crystal  space group  case  functional  remark  result  expt.
TiTaAl4  Amm2  -  DFT (PBEsol)  -  density of states within about 0.4 eV of the Fermi level 0.432 states/eV per atom  -
Si7CGe6  R3m  -  GFN1-xTB (tight binding)  -  density of states within about 0.4 eV of the Fermi level 0.093 states/eV per atom  -
Hf5Co4Ni  P4/mmm  Sc(Hf) defect (site 3 of 3), 10% Sc substitution  DFT (PBEsol)  -  density of states within about 0.4 eV of the Fermi level 0.924 states/eV per atom; spin polarisation near the Fermi level -0.86 %  -
TaVC2  R-3m  Mo(Ta) defect, 1-in-7 replacement  DFT (PBE)  -  density of states within about 0.4 eV of the Fermi level 0.420 states/eV per atom  -
Pd2Si (palladium silicide)  I4/mmm  neutral Si(i) defect, 24-atom simulation cell, +1.5% equibiaxial strain parallel to (001)  LAK  -  density of states within about 0.4 eV of the Fermi level 0.433 states/eV per atom  -
Mo3Si (trimolybdenum silicide)  Fm-3m  -  DFT (PBE)  -  density of states within about 0.4 eV of the Fermi level 0.740 states/eV per atom  -
Sr3LaSi8  R32  As(Si) defect (site 1 of 2), 1-in-16 replacement  r2SCAN meta-GGA  -  density of states within about 0.4 eV of the Fermi level 0.318 states/eV per atom  -
χ-phase Re24Ti5  -  neutral v(Ti) defect (next to 15 Re and 1 Ti), supercell of 29 atoms  DFT (PBEsol)  -  density of states within about 0.4 eV of the Fermi level 0.751 states/eV per atom  -
NbMoS2Se2  P3m1  Sb(Mo) defect, 1-in-4 replacement  DFT (PBE)  -  density of states within about 0.4 eV of the Fermi level 0.486 states/eV per atom  -
Mo3SnS8  P-6m2  -  SCAN  -  density of states within about 0.4 eV of the Fermi level 0.057 states/eV per atom  -
WZr3S2Se6  P3m1  neutral Se vacancy (site 6 of 6), 36-atom cell  r2SCAN meta-GGA  -  density of states within about 0.4 eV of the Fermi level 0.302 states/eV per atom  -
full-Heusler VCo2Sn  -  -  DFT (PBEsol)  -  density of states within about 0.4 eV of the Fermi level 0.920 states/eV per atom; largest spin moment on one atom 1.033 μB  -
VWS2Se2  -  2D form  r2SCAN meta-GGA  doubtful  density of states within about 0.4 eV of the Fermi level 0.452 states/eV per atom  -
YAg4In  F-43m  -  PW91  doubtful  density of states within about 0.4 eV of the Fermi level 0.140 states/eV per atom  -
Fe4N (tetrairon nitride)  Pm-3m  -  DFT (PBEsol)  -  density of states within about 0.4 eV of the Fermi level 1.118 states/eV per atom; largest spin moment on one atom 2.945 μB  ordered moment = 2.98 μB (γ' antiperovskite, for Fe, corner site Fe I)
Nb2CAs MAX phase  -  -  r2SCAN meta-GGA  -  density of states within about 0.4 eV of the Fermi level 0.330 states/eV per atom  -
rock-salt TiC  Fm-3m  -  DFT (PBEsol)  -  density of states within about 0.4 eV of the Fermi level 0.158 states/eV per atom  -
ScGe2InTe5  P3m1  -  DFT (PBEsol)  -  density of states within about 0.4 eV of the Fermi level 0.254 states/eV per atom  -
C49 TiSi2  Cmcm  neutral Si vacancy (8-fold site), 30-atom cell  DFT (PBE)  -  density of states within about 0.4 eV of the Fermi level 0.327 states/eV per atom  -
ZrMo2 Laves phase  -  Ta(Mo) defect, 1-in-16 replacement  AM05  -  density of states within about 0.4 eV of the Fermi level 0.628 states/eV per atom  -
NbW2  P-3m1  -  DFT-LDA  -  density of states within about 0.4 eV of the Fermi level 0.472 states/eV per atom  -
Co2P (dicobalt phosphide)  I4/mmm  +1.5% biaxial strain in the (001) plane  DFT-LDA  -  density of states within about 0.4 eV of the Fermi level 0.618 states/eV per atom  -
cubic niobium carbide  -  Cl(C) defect, 25% Cl substitution  r2SCAN meta-GGA  -  density of states within about 0.4 eV of the Fermi level 0.333 states/eV per atom  -
ordered Zr0.4Ti0.6N  R-3m  -  DFT-LDA  -  density of states within about 0.4 eV of the Fermi level 0.387 states/eV per atom  -
Ti2ZrNbSi8  Cm  -  DFT (PBE)  -  density of states within about 0.4 eV of the Fermi level 0.345 states/eV per atom  -
NbSi3C4  P3m1  neutral Si vacancy (site 1 of 3), 32-atom cell  DFT (PBEsol)  -  density of states within about 0.4 eV of the Fermi level 0.299 states/eV per atom  -
BaMg2Zn2Si3  P-4m2  Hf substituting for Ba, 1 in 4  revPBE  -  density of states within about 0.4 eV of the Fermi level 0.260 states/eV per atom  -
PtPd2NiGe4  Pm  As(Ge) defect (next to 2 Ni, 3 Pd and 1 Pt), 6.25% As substitution  vdW-DF  -  density of states within about 0.4 eV of the Fermi level 0.342 states/eV per atom  -
B2 nickel monoaluminide  -  neutral v(Al) defect, supercell of 32 atoms  r2SCAN meta-GGA  -  density of states within about 0.4 eV of the Fermi level 0.461 states/eV per atom  -
Li3Au  Fm-3m  neutral v(Au) defect, supercell of 32 atoms  rSCAN  -  density of states within about 0.4 eV of the Fermi level 0.326 states/eV per atom  -
AlCu  R-3m  neutral Cu(Al) defect, supercell of 32 atoms  PBE+D3(BJ)  -  density of states within about 0.4 eV of the Fermi level 0.328 states/eV per atom  -
Na2ZnTaO4  P-6m2  -  r2SCAN meta-GGA  -  density of states within about 0.4 eV of the Fermi level 0.115 states/eV per atom  -